Computed values

B1WC run on FeOI in No. 13 (remark: doubtful) finished: theoretical bandgap = 1.2 eV